r2SCAN+rVV10 gives an unsupported (100) nanosheet comprising 4 cationic layers of orthorhombic Pca21-ZrO₂ (polar axis c, with 2 × (O replaced by 2 F) on each face per 26 Å² cell) (remark: not checked against measurements) a mean cation Bader charge QB in cation layer 1 from the surface, averaged over the upper and lower faces of 2.77 e and a mean cation Bader charge QB in cation layer 2 from the surface, averaged over the upper and lower faces of 2.68 e.